## TlRbHgTe (space group F-43m)
SevenNet-0+D3(BJ) (machine-learned potential) results
remark: without LO-TO splitting
maximum zone-center phonon frequency (no LO-TO splitting): 84 cm⁻¹

## CoIrAg (space group I4mm)
PBEsol results
aggregate compressional wave velocity V$_P$: 4.624 km/s
S-wave velocity of the polycrystalline material: 2.439 km/s
θ$_D$ from the mean sound velocity: 338.6 K

## MgTiZn6 (space group P4/mmm)
MS-B86bl results
cell volume per atom: 15 A^3/atom

## ordered MgGe$_{0.5}$Si$_{0.5}$N$_2$ (space group I$\bar{4}$)
r2SCAN+D3(BJ)-ATM results
cell volume per atom: 11 A^3/atom